YGeS [P4/nmm] | vdW-DF-cx | near-Fermi-level density of states (DOS, window half-width ≈ 0.2 eV): 0.347 states/eV per atom
Si4C [Imm2], As substituting for Si (site 2 of 5), 1 in 40 | HSE12s | near-Fermi-level density of states (DOS, window half-width ≈ 0.4 eV): 0.077 states/eV per atom
PuBr₃ [Cmcm] | OFR2 | net magnetization: 1.25 μB/atom
TiTaNb₆ [Amm2], neutral Hᵢ center, 32-atom simulation cell | HSE06 hybrid DFT | near-Fermi-level density of states (DOS, window half-width ≈ 0.4 eV): 1.087 states/eV per atom
orthorhombic LaS₂, P_S center (site 2 of 3), 1-in-32 replacement | HSE06 hybrid DFT (remark: doubtful) | computed largest energy gap near the Fermi level: 0.640 eV | total spin magnetic moment of the cell: 1 μB | highest spin moment of any atom: 0.292 μB
CaMgAg₄ [F-43m] | GGA-PBEsol | near-Fermi-level density of states (DOS, window half-width ≈ 0.4 eV): 0.481 states/eV per atom
Ni₃Cu₂ [R-3m] | PBEsol+DMFT | largest long-lived d-shell local moment in the paramagnetic state: 0.319 μB | maximum instantaneous local moment of a d shell: 1.033 μB | mass enhancement m*/m: 2.159
CoNiCu₂ [R3m], (11-20) face, 3.7 Å slab | GGA-PBEsol | net magnetization: 0.62 μB/atom
PdAu₂Al₆ [C2/m] | optB88-vdW | near-Fermi-level density of states (DOS, window half-width ≈ 0.4 eV): 0.330 states/eV per atom
Y₄PdCu₂Zn [R-3m] | HSE06 hybrid DFT | computed energy band gap: 0.00 eV
ScTaS₄ [P2/m] | r2SCAN+D3(BJ) | volume: 21.1 Å3/atom
CoPtCuAl5, (110) film, about 8 Å thick, with In for the outermost Al | MS-PBEl | near-Fermi-level density of states (DOS, window half-width ≈ 0.2 eV): 0.427 states/eV per atom
TiV₃C₂P₂ [P3m1], (11-20) face, 7.6 Å slab | r2SCAN meta-GGA | average nearest-neighbor distance: 2.087 angstrom | z_max − z_min of the slab's atomic positions: 6.912 angstrom | shortest interatomic distance d_min: 1.954 angstrom
InScO3 [P63/mmc], (11-20) surface, 5.1 Å film | GGA-PBEsol | surface energy per unit area: 1.32 J/m²
Mg₃Hf₃Zr [P6₃/m], (0001) face, 4.9 Å slab | GGA-PBEsol | surface energy per unit area: 1.28 J/m²
Mo₅Si₃ [C2/c] | HISS | near-Fermi-level density of states (DOS, window half-width ≈ 0.4 eV): 0.435 states/eV per atom
NbSe₄ [P4/mcc], (100) face, 5.9 Å slab | HSE06 hybrid DFT (remark: doubtful) | computed minimum vertical band gap: 0.697 eV
GaAl₅P₃Sb₃ [Pm] | r2SCAN meta-GGA | cell length a: 5.802 angstrom | lattice parameter b: 4.108 angstrom | unit cell dimension c: 12.35 angstrom
MnCo₂Al₃ [P4/mmm] | r2SCAN meta-GGA (remark: doubtful) | formation energy per atom: -0.46 eV atom⁻¹
ordered SrPd₂P₁.₅Sb₀.₅ [P-4m2], neutral Sbᵢ center, supercell size: 30 atoms, reference: pure elements | r2SCAN meta-GGA | defect formation energy: 0.89 eV
β-KBH₄, (001) face, 6.5 Å slab | DFT-LDA | valence band maximum below the vacuum level: 6.66 eV
NiAgIn₄ [P4/mmm], neutral V_In center, supercell size: 24 atoms, reference: pure elements | r2SCAN meta-GGA (remark: doubtful) | defect formation energy: 1.31 eV
Co₂Al [Cmmm] | MEAM (force field) (remark: doubtful: it relaxed to a cell whose proportions differ from the given one's by over 8%) | modulus of rigidity (Hill average): 74.26 GPa | E_VRH: 196.3 GPa | isotropic Poisson ratio (VRH): 0.322 | longitudinal wave velocity of the polycrystalline aggregate: 6.467 km/s | isotropic aggregate VS: 3.317 km/s | elastic Debye temperature θD: 484.8 K
FeCo₂Ni₂ [I4mm] | mBEEF | near-Fermi-level density of states (DOS, window half-width ≈ 0.4 eV): 0.826 states/eV per atom | spin polarization around the Fermi energy: -65.08 % | highest spin moment of any atom: 2.847 μB